Simulation summary

r2SCAN with semicore states run on InGaZnO4 in a low-density amorphous state at 5.24 g/cm³, 24 Zn atoms, pristine, quenched model 5 (remark: such values missed their lab check; a learned potential made the glass) finished: mean size of the quadrupole coupling C_Q of ⁶⁷Zn (over all) = 23.8 MHz, mean size of the quadrupole coupling C_Q of ⁶⁷Zn (over the 18 bonded to 4 O) = 21.6 MHz, mean size of the quadrupole coupling C_Q of ⁶⁷Zn (over the 4 bonded to 5 O) = 17.6 MHz